{"compound": "rhombohedral Sr2SI2", "space_group": "R-3m, No. 166", "method": "optB86b-vdW", "lowest optical phonon frequency at Γ (imaginary shown as negative) [cm^-1]": 47.01}
{"compound": "monoclinic ZrScRh10", "space_group": "C2/m, No. 12", "system": "-1.5% uniaxial strain along [100]", "method": "PET-OMAD-S (machine-learned potential)", "atomic volume [Å3/atom]": 14}